Calculated properties

optB86b-vdW run on Fe2 Ni1 Ru5 in I4/mmm, #139 finished: mean density of states in a window of roughly ±0.2 eV centred on E_F = 1.264 states/eV per atom
r²SCAN run on Co1 Fe2 Ni2 Pt1 in P4mm, #99, (110)-plane biaxial strain: -2.4%, cell clamped out of plane finished: wavenumber of the lowest-lying optical phonon at the Brillouin zone centre (negative if imaginary) = -173.6 cm⁻¹
DFT-LDA run on Nb2 Pt3 in I4/mmm, #139 finished: mean density of states in a window of roughly ±0.2 eV centred on E_F = 0.550 states/eV per atom
DFT-LDA run on Al3 As2 P1 in P3m1, #156, +2.4% equibiaxial strain in (0001) finished: ΔE vs. the undeformed cell = 12.96 meV per atom, direction-averaged in-plane stress σ_ip (positive for tension) = 3.886 GPa
GGA-PBEsol run on Cu1 Rh2 Zr1 in P4/mmm, #123 finished: E_f = -0.61 eV atom⁻¹
HSE run on Li2 S3 Se1 Ta2 in P3m1, #156, uniaxial strain ∥ [1-100]: +0.75% finished: calculated lowest direct bandgap = 1.690 eV
WC run on AgCdPO4 in I-4 finished: average volume per atom = 15.7 Å3/atom
r²SCAN run on Nb2PtAl3 in P3m1 finished: wavenumber of the lowest-lying optical phonon at the Brillouin zone centre (negative if imaginary) = -53.98 cm⁻¹
GGA-PBEsol run on Al1 Cu6 Mg1 in Fm-3m, #225 finished: K_0 = 134 GPa
GGA-PBEsol run on Cd2 Se1 Te5 Zn4 in Cm, #8 finished: calculated bandgap energy = 0.69 eV
r2SCAN+rVV10 run on In1 N1 Zr2 in R-3m, #166 (remark: doubtful: it includes the strain energy of another functional's geometry) finished: E_f = -1.26 eV atom⁻¹
TPSS run on Ca1 Cd1 Mg1 Si2 in I-4m2, #119 finished: mean density of states in a window of roughly ±0.2 eV centred on E_F = 0.406 states/eV per atom